## GaN, Pd<sub>Ga</sub>, charge 0, spin 3/2, about C3v symmetry, nucleus: Ga with 4 N at 1.93 to 1.95 Å, 3.2 Å from the atom with the most spin, mean of 3 alike
DD-PBE0 on HSE06 geometries results
remark: the isotropic part lacks core polarization
A<sub>iso</sub>(⁶⁹Ga): -6.81 MHz
anisotropic part (A∥ − a<sub>iso</sub>)/2 of the ⁶⁹Ga hyperfine interaction: 0.85 MHz